Formula  Space group  Case  Method  Remark  Result  measured
SiC: 4H-SiC with 1 B, 2 C and 1 O added, and 1 Si removed, in charge state −1, structure 59d8f7  -  -  Ours   (PBEsol)  -  energy relative to the initial configuration 0.85 eV  -
HfSnGeS6  P312  -  r2SCAN+rVV10  -  ΔEf -0.79 eV per atom  -
Cd displaced from its lattice site in GaAs at −2.5% strain  -  -  GGA-PBEsol  -  FP formation energy 3.21 eV  -
La3GdO6  Pm  oxygen self-interstitial (O_i)  r2SCAN meta-GGA  -  binding energy (BE) of one additional O atom 0.06 eV; effective volume of one added oxygen atom 16.5 Å^3; Δμ_tot of the cell upon incorporation of a single O atom 0.00 μ_B  -
Al2CO  I-42d  -  HSE06+D3  -  theoretical smallest valence-to-conduction band separation at the same k-point 3.25 eV; volumetric mass density 3.13 g/cm^3  Al2CO (wurtzite type, P63mc): density = 3.09 g/cm³ (X-ray density, x-ray diffraction)
LaNi4In  F-43m  -  r2SCAN meta-GGA  -  magnetization M 0.00 μB/atom  -
BeInF3  Pnma  -  r2SCAN+rVV10  -  volumetric mass density 4.14 g/cm^3; cohesive energy Ec 4.67 eV per atom  -
PaNiSb2  P4/nmm  -  r2SCAN meta-GGA  -  theoretical VBM–CBM gap 0.00 eV  -
ordered Cd0.2Zn0.8Cl2  P42/n  -  r2SCAN+rVV10  -  ΔEf -1.40 eV per atom  -
Sr2SF2  P-3m1  -  G0W0@r2SCAN  -  lowest direct QP gap from one-shot GW starting from r2SCAN 5.72 eV; Eg,dir − Eg (G0W0 on r2SCAN) 0.02 eV  -
O3-NaScO2  R-3m  -  mBJ  -  theoretical minimum direct gap minus fundamental gap with the modified Becke–Johnson potential 0.49 eV  -
BaOs2Al9  P6/mmm  -  r2SCAN meta-GGA  -  volumetric mass density 5.36 g/cm^3; energy relative to competing phases 40 meV atom⁻¹; cohesive energy Ec 4.62 eV per atom; N(EF) 0.38 per eV per atom  -
K3Cu3Sb2  R-3m  -  r2SCAN+rVV10  -  theoretical VBM–CBM gap 1.38 eV  -
antifluorite Na2O  -  ion: Na, by: vacancy, directions: 1  r2SCAN (on a learned potential's structures, which DFT didn't relax again where its forces were small, with any size correction from that potential's own relaxations)  -  sodium vacancy migration energy 0.24 eV  -
(Ca, P) defect pair in the Al2Ga17In17N36 layer (d = 8 nm)  -  -  HSE06 multiphonon and radiative capture coefficients in Shockley-Read-Hall statistics  -  log10 of the trap-assisted (SRH) recombination lifetime -8.24 s  -
CsInO2  I-42d  -  r2SCAN meta-GGA  -  ε∞ (r2SCAN) 3.54  -
La4NiN  Cmcm  -  r2SCAN meta-GGA  -  ΔEf -0.57 eV per atom  -
CsRb2BN2  P42/mnm  -  r2SCAN+rVV10  -  ΔEf -0.54 eV per atom  -
CaPd6Tl  Pmma  -  r2SCAN meta-GGA  -  cell volume per atom 16.8 Å3/atom  -
Pt/Rh(111) under +1% strain at 25 °C and 10 Pa  -  -  RPBE  counted from water less hydrogen  energy of O* 1.95 eV  -
Ac3Al3Si3O12N2  C2  -  DD-r2SCANH with spin-orbit coupling  -  energy by which the lowest direct gap exceeds the band gap with the DD-r2SCANH functional 0.17 eV  -
TlSn2As2  R-3m  -  r2SCAN+rVV10  -  ΔEf -0.12 eV per atom  -
Ir2ZnAl  Fm-3m  -  r2SCAN meta-GGA  -  magnetization M 0.00 μB/atom  -
LiCa  Pm-3m  (110) face  r2SCAN+rVV10  -  E_vac − EF 3.09 eV  -
As4XeKrO6  F-43m  -  HSE06 hybrid DFT  -  theoretical VBM–CBM gap 5.19 eV  -
PbInI3  Cmcm  -  HSE06 hybrid DFT  -  theoretical VBM–CBM gap 2.54 eV  -
Pb2ZnF6  Cmce  -  r2SCAN meta-GGA  -  volumetric mass density 8.02 g/cm^3; energy relative to competing phases -6 meV atom⁻¹; cohesive energy Ec 3.95 eV per atom  -
BaMg2F6  C2/m  -  a learned potential, on slabs that it relaxed and DFT didn't  -  ⟨γ⟩_Wulff (MLIP-relaxed slabs, not DFT-relaxed) 0.52 J m⁻²; relative area of the predominant {hkl} family on the equilibrium crystal shape (ECS), from MLIP-optimized slabs without DFT reoptimization 49 %; Wulff shape flatness (MLIP-relaxed slabs, no DFT relaxation) 1.18; equilibrium morphology elongation (slabs optimised with an ML potential, not with DFT) 1.38; sphericity of the equilibrium crystal shape from slabs relaxed with a machine-learning potential rather than DFT 0.88  -
Sr2MnFeO6  R3m  -  r2SCAN+U  -  volumetric mass density 5.35 g/cm^3; energy relative to competing phases 13 meV atom⁻¹  -
RhSbF8  P-1  -  r2SCAN+rVV10  -  energy relative to competing phases 17 meV atom⁻¹  -
C14 Laves phase YRe2  -  -  r2SCAN meta-GGA  -  cell volume per atom 18.6 Å3/atom  -
K2SnTe2  Pnma  -  r2SCAN+rVV10  -  ΔEf -0.83 eV per atom  -